First-principles data

Formula	System	Functional	Remark	Isotropic ¹¹B hyperfine coupling constant [MHz]	Axial part b of the boron-11 hyperfine tensor (where A∥ = a + 2b) [MHz]
hexagonal BN	beryllium incorporated on the boron sublattice, at the measured lattice, charge 0, spin 1/2, about C2v symmetry, nucleus: B with 3 N at 1.44 to 1.45 Å, 1.44 Å from the atom with the most spin, mean of 2 alike	HSE	in a test radical the isotropic part was over 25% off the all-electron value	-15.9	2.51